First-principles data

- SnGeSeTe (R3m, rhombohedral): optB88-vdW (remark: doubtful) orientationally averaged effective hole mass (harmonic average) 0.157 m_0
- yttrium scandium indium nitride YSc2In2N5 (C2/m, monoclinic), neutral Sc-on-In antisite defect (Sc(In)), 30-atom host supercell, chemical potentials taken from the elemental phases: PBEsol E_form -4.34 eV
- Pb5Se3Te2 (C2/m): PBE heat of formation -0.50 eV per atom
- Bi2O2Se (bismuth oxyselenide) (I4/mmm, tetragonal), O-site N (N(O)), sublattice concentration 1/10: PBEsol unit cell dimension a 3.880 Å, length of lattice vector c 12.20 Å, average distance from the dopant site to its 4 nearest neighbors 2.247 Å, relative variation of the volume per atom 0.744 %
- Ta3B4 (Immm), neutral B vacancy (3-fold site), 35-atom cell, B-rich: PBEsol E_form 1.04 eV
- hafnium titanium silicide HfTiSi4 (F222, orthorhombic), (110) surface, 8.4 Å slab: PBEsol computed Eg 0.00 eV
- In4AlP4Sb (I-4), (100) surface, 9.3 Å film: PBEsol specific surface energy 0.81 J m-2
- scandium aluminum nitride Sc2AlN3, film with its surfaces parallel to the (10-10) planes, around 8 Å thick, {211} surface in the parent cubic setting, substitutional Y on the outermost Sc sites: r2SCAN+rVV10 EA 2.52 eV